First-principles data

r²SCAN on HSE06 geometries gives Sb on Sn's site next to Zn on Sn's site in rutile SnO2 in P42/mnm (charge 0, spin 1/2, about Cs symmetry, nucleus: Sn with 6 O at 2.00 to 2.13 Å, 2.13 Å from the atom with the most spin) (remark: the isotropic part lacks core polarization) a Fermi contact term of the ¹¹⁹Sn hyperfine interaction of 154 MHz and an axial component b of the tin-119 hyperfine tensor (A∥ = A_iso + 2b) of 5.29 MHz.